{"compound": "2H-AlN", "system": "Ga–H defect pair (Ga(Al)–H(i)), charge 0, spin 1/2, about Cs symmetry, nucleus: Al with 4 N at 1.90 to 1.92 Å and 1 H at 1.97 Å, 1.97 Å from the atom with the most spin, mean of 2 alike", "method": "DD-PBE0 on HSE06 geometries", "remark": "this charge is never the stable one", "²⁷Al CQ [MHz]": 2.20, "local spin population from Voronoi analysis [electrons]": 0.004}